At the rVV10 level, Zr<sub>3</sub>S<sub>4</sub>Te<sub>2</sub> in P3m1 (-1% biaxial strain parallel to (0001)) shows an electronic DOS in a window of about ±0.2 eV centered on the Fermi energy of 0.293 states/eV per atom, an E(ε) − E(0) of 2.147 meV/atom and a direction-averaged in-plane stress σ<sub>ip</sub> (positive for tension) of -1.225 GPa. According to r2SCAN-L, Ti5Pd in P4/mmm has an electronic DOS in a window of about ±0.2 eV centered on the Fermi energy of 1.236 states/eV per atom. At the HSE06 level, CuScMg<sub>2</sub> in P4mm shows an electronic DOS in a window of about ±0.2 eV centered on the Fermi energy of 0.384 states/eV per atom. According to SOGGA, YFe2Ga2C in P4/mmm (+3% biaxial strain in the (001) plane, other dimensions held) has an electronic DOS in a window of about ±0.2 eV centered on the Fermi energy of 0.792 states/eV per atom, an E(ε) − E(0) of 32.74 meV/atom and a direction-averaged in-plane stress σ<sub>ip</sub> (positive for tension) of 12.23 GPa. According to HISS+SOC, WZrTa<sub>2</sub>C<sub>3</sub> in R3m has an electronic DOS in a window of about ±0.2 eV centered on the Fermi energy of 0.238 states/eV per atom. At the LAK level, CuTi<sub>3</sub> in Fm-3m (remark: doubtful: the cells may be in different spin or electronic states, so their differences needn't come from the stated change) shows an electronic DOS in a window of about ±0.2 eV centered on the Fermi energy of 0.399 states/eV per atom and an average electron speed at the Fermi level of 2.135 10⁵ m/s. According to BLYP, InIr<sub>2</sub>Zr in I4/mmm has an electronic DOS in a window of about ±0.2 eV centered on the Fermi energy of 0.276 states/eV per atom and an average electron speed at the Fermi level of 7.555 10⁵ m/s. At the HSE06 level, Ta3WSi2 in Fmm2 shows an electronic DOS in a window of about ±0.2 eV centered on the Fermi energy of 0.511 states/eV per atom.